We ran transition-state theory on optB88-vdW//r²SCAN+rVV10 on the reaction Si-H* + Hf(NEtMe)4 → Si-Hf(NEtMe)3* + HNEtMe (Hf(NEtMe)4 = tetrakis(ethylmethylamido)hafnium) on Si(100)-(2×1), with one NH2 and one H on each dimer, and every NH2 on the same side of the row (1.18 nm² cell, gas at 10 Pa) (remark: r2SCAN+rVV10 missed its lab check on sticking probabilities; a lower path may exist; crowded by its periodic images; with estimated vibrations) and found that its log10 of the first-order rate constant for reaction of the adsorbed species, in s⁻¹, at 250 °C is 2.7.

We ran transition-state theory on ωB97M-V//r²SCAN+rVV10 on the reaction [C8H17O3P]H* + Hf(NMe2)4 → [C8H17O3P]Hf(NMe2)3* + HNMe2 (Hf(NMe2)4 = tetrakis(dimethylamido)hafnium) at a full inhibitor layer of octylphosphonic acid (bound by OctPO3H2 + OH* → PC8H17O3* + H* + H2O; 5.0 per nm²), less one molecule per cell, on amorphous HfO$_{2}$ film surface with an areal OH density of 6.7/nm² (cell footprint 1.19 nm², gas pressure set to 10 Pa) (remark: not checked against measurements; from a constrained structure, not a true saddle; one patch of a glass that a learned potential made; the reference layer relaxed to a lower form; with estimated vibrations) and found that its log10 of the first-order rate constant for reaction of the adsorbed species, in s⁻¹, at 250 °C is -32.8.

When the reaction O-[C5H10F3Si]* + MoO2Cl2 → O-MoOCl2(O[C5H10F3Si])* at a full inhibitor layer of (dimethylamino)dimethyl(3,3,3-trifluoropropyl)silane (bound by SiMe2(C2H4CF3)(NMe2) + H* → SiC5H10F3* + C2H7N; 2.1 per nm²), less one molecule per cell, on amorphous SiO$_{2}$ film surface with an areal OH density of 4.1/nm² (cell footprint 1.45 nm², gas pressure set to 10 Pa) is calculated with transition-state theory on rev-vdW-DF2//r²SCAN+rVV10 (remark: not checked against measurements; one patch of a glass that a learned potential made; the slab has a lower form; with estimated vibrations), the log10 of the first-order rate constant for reaction of the adsorbed species, in s⁻¹, at 400 °C is 0.4.

We ran transition-state theory on optB88-vdW//r²SCAN+rVV10 on the reaction [C4H11O3Si]* + HfCl4 → Cl* + [C4H11O3Si]HfCl3* at a full inhibitor layer of butyltrihydroxysilane (bound by Si(nBu)(OH)3 → SiC4H11O3* + ½ H2; 5.1 per nm²), less one molecule per cell, on clean (0001) facet of Ru (cell footprint 1.57 nm², gas pressure set to 10 Pa) (remark: not checked against measurements; a higher saddle may lie on the way; from a constrained structure, not a true saddle; the reference layer relaxed to a lower form; the top may be a constrained point on the way into the layer; with estimated vibrations) and found that its log10 of the first-order rate constant for reaction of the adsorbed species, in s⁻¹, at 250 °C is 4.8.